## zinc blende Al0.83Sc0.17N with La on 4.17% of the cation sites, stress-free, one quasi-random Al38Sc8La2N48 cell
HSE06 on r2SCAN+rVV10 geometries results
remark: this method missed its lab check
theoretical band gap (counting any defect levels): 3.73 eV